Calculated properties

1. Bi2CsF7 (100) surface [Cmmm], t_film = 3.6 Å: HSE06 ionization energy 7.63 eV
2. perovskite manganese titanate (100) surface, t_film = 10.6 Å: GGA-PBEsol (remark: not the ground state) ionization energy 4.55 eV
3. ilmenite-type zinc metagermanate (10-11) surface, t_film = 4.1 Å: GGA-PBEsol ionization energy 6.61 eV
4. AsBa2GeN (010) surface [P21/m], t_film = 6.3 Å: HSE06 ionization energy 2.91 eV
5. BaO3Sn2 (001) surface [Imma], t_film = 10.3 Å: r²SCAN ionization energy 4.50 eV
6. As2CdSr2 (100) surface [Cmc21], t_film = 4.4 Å: GGA-PBEsol ionization energy 3.12 eV
7. Ag2ZnIn2S5 [Cm], (010) surface, 4.0 Å film: HSE06 ionization energy 6.15 eV
8. ordered In0.5Ga0.5P0.75As0.25 (11-20) surface [P3m1], t_film = 4.0 Å: GGA-PBEsol ionization energy 5.64 eV
9. ordered PbSnS1.5Se0.5 (110) surface [P4mm], t_film = 8.8 Å: HSE06 ionization energy 4.42 eV
10. Hg3STe2 (010) surface [Cmc21], t_film = 11.5 Å: HISS ionization energy 5.81 eV
11. Cs2MgSnTe4 (100) surface [I-42m], t_film = 9.0 Å: HSE06 ionization energy 5.89 eV
12. ordered In0.25Ga0.75N (100) surface [I-42m], t_film = 11.6 Å: HISS ionization energy 5.03 eV
13. PbSnTe2 (11-20) surface [R-3m], t_film = 9.0 Å: GGA-PBEsol ionization energy 4.52 eV
14. BiInSe3 [Pnma], (100) surface, 9.8 Å film: r²SCAN ionization energy 6.28 eV
15. ordered InSe0.5S0.5 (100) surface [Pmn21], t_film = 10.1 Å: HSE06 ionization energy 6.00 eV
16. ClCs2HO (010) surface [P21/m], t_film = 9.3 Å: WC ionization energy 4.68 eV
17. Ba4SSe3 [R-3m], (11-20) surface, 11.5 Å film: LDA ionization energy 3.65 eV
18. MgPb2SSe2 [P3m1], (11-20) surface, 6.1 Å film: HSE06 ionization energy 5.04 eV
19. Be2MgN2 (10-11) surface [P-3m1], t_film = 11.4 Å: r2SCAN+D3(BJ)-ATM ionization energy 4.13 eV
20. Bi2CaZn2 (10-11) surface [P-3m1], t_film = 7.0 Å: r²SCAN ionization energy 4.33 eV
21. Ru3Sb2Ti2 (11-20) surface [R3m], t_film = 4.4 Å: HSEsol ionization energy 4.53 eV
22. BPSe4 (100) surface [I-4], t_film = 11.2 Å: GGA-PBEsol ionization energy 5.27 eV
23. CuSbSr (11-20) surface [P63/mmc], t_film = 6.7 Å: optPBE-vdW ionization energy 4.02 eV
24. PtS2Se2Sn [C2/m], two-dimensional (2D) nanosheet, 2 layers thick: HSE06+D3 ionization energy 6.23 eV
25. wurtzite magnesium sulfide (11-20) surface [P63mc], t_film = 10.1 Å: r2SCAN+D4 ionization energy 6.70 eV
26. CsSbSn (11-20) surface [P63mc], t_film = 6.7 Å: r²SCAN ionization energy 2.99 eV
27. rutile lead dioxide (110) surface, t_film = 10.6 Å: GGA-PBEsol ionization energy 7.29 eV
28. ordered Mg0.5Cd0.5S0.5Se0.5 (100) surface [Pmn21], t_film = 8.3 Å: BLYP ionization energy 5.87 eV
29. STeW, two-dimensional (2D) nanosheet: r2SCAN-L ionization energy 5.02 eV
30. ferruccite (NaBF4) [Cmcm], (100) surface, 6.8 Å film: LDA ionization energy 9.72 eV
31. H6NiSr (11-20) surface [R-3m], t_film = 4.7 Å: BEEF-vdW ionization energy 6.09 eV
32. F6InMoZn (11-20) surface [P312], t_film = 11.0 Å: r2SCAN+rVV10 ionization energy 5.04 eV